Computed values

[LAK on r²SCAN geometries] non-crystalline In–Ga–Zn oxide with [In]:[Ga]:[Zn] = 3:2:1, O atom (bonded to 2 Ga and 1 Zn; 3.59 Å from the defect) at an O vacancy (charge 0; the missing O was bonded to 2 In, 1 Ga and 1 Zn; nearest metals In at 1.7 Å, Ga at 1.8 Å, Zn at 2.2 Å, In at 2.4 Å and In at 3.4 Å) (remark: such values missed their lab check; a learned potential made the glass): oxygen-17 quadrupolar coupling C_Q = 5.17 MHz
[r²SCAN] non-crystalline In–Ga–Zn oxide with [In]:[Ga]:[Zn] = 1:4:1, O atom (bonded to 2 Ga and 1 Zn at 1.84 to 1.96 Å), defect-free, quenched sample 7 (remark: such values missed their lab check; a learned potential made the glass; the sign means little, as η is near 1): oxygen-17 quadrupolar coupling C_Q = 3.49 MHz, asymmetry parameter η of the electric field gradient tensor = 0.99
[LAK on r²SCAN geometries] non-crystalline In–Ga–Zn oxide with [In]:[Ga]:[Zn] = 1:2:1, O atom (bonded to 1 In and 2 Ga; 2.98 Å from the defect) at an O vacancy (charge +2; the missing O was bonded to 2 In, 1 Ga and 1 Zn; nearest metals Ga at 2.1 Å, In at 2.3 Å, Zn at 2.6 Å, In at 3.1 Å and Zn at 3.3 Å) (remark: such values missed their lab check; a learned potential made the glass): oxygen-17 quadrupolar coupling C_Q = 5.24 MHz
[HSE06 on r²SCAN geometries] non-crystalline In–Ga–Zn oxide with [In]:[Ga]:[Zn] = 3:1:1, O atom (bonded to 3 In and 1 Zn at 2.02 to 2.41 Å), defect-free, quenched sample 7 (remark: such values missed their lab check; a learned potential made the glass): oxygen-17 quadrupolar coupling C_Q = 2.31 MHz
[r²SCAN] amorphous In-Zn oxide (In:Zn = 1:2), O atom (of a hydroxyl; neighbours Zn at 1.96 Å (which has 4 O), Zn at 2.18 Å (5 O), In at 2.28 Å (6 O); H at 1.000 Å; 1.0 Å from the defect) at interstitial H (charge -1; as a hydroxyl; nearest metals Zn at 2.5 Å, Zn at 2.7 Å, In at 2.8 Å, Zn at 2.8 Å and In at 3.1 Å) (remark: such values missed their lab check; a learned potential made the glass; it may ionize in a larger cell; metals trap two of the electrons, and in HSE06 such forms are almost never as stable as charge +1; includes a lasting rearrangement of the glass): oxygen-17 quadrupolar coupling C_Q = -4.08 MHz, asymmetry parameter η of the electric field gradient tensor = 0.59
[HSE06 on r²SCAN geometries] amorphous oxide of In and Ga in the atomic ratio 1:5, O atom (bonded to 3 Ga; 2.36 Å from the defect) at an O vacancy (charge +2; the missing O was bonded to 1 In and 2 Ga; nearest metals In at 1.9 Å, Ga at 2.0 Å, Ga at 2.6 Å, Ga at 2.7 Å and In at 3.3 Å) (remark: such values missed their lab check; a learned potential made the glass; includes a lasting rearrangement of the glass): oxygen-17 quadrupolar coupling C_Q = 7.05 MHz
[r²SCAN] non-crystalline In–Ga–Zn oxide with [In]:[Ga]:[Zn] = 5:1:6, O atom (bonded to 1 In, 1 Ga and 2 Zn; 2.96 Å from the defect) at interstitial H (charge -1; as H on metal; nearest metals In at 1.8 Å, Ga at 2.2 Å, Zn at 2.6 Å, Zn at 2.7 Å and Ga at 2.9 Å) (remark: such values missed their lab check; a learned potential made the glass; usually not the lowest form at this charge): oxygen-17 quadrupolar coupling C_Q = 2.01 MHz, asymmetry parameter η of the electric field gradient tensor = 0.71
[HSE06 on r²SCAN geometries] non-crystalline In–Ga–Zn oxide with [In]:[Ga]:[Zn] = 10:1:1, O atom (bonded to 4 In; 2.77 Å from the defect) at interstitial H (charge +1; as a hydroxyl; nearest metals In at 2.5 Å, In at 2.6 Å, In at 2.6 Å, In at 2.7 Å and In at 3.2 Å) (remark: such values missed their lab check; a learned potential made the glass): oxygen-17 quadrupolar coupling C_Q = 3.73 MHz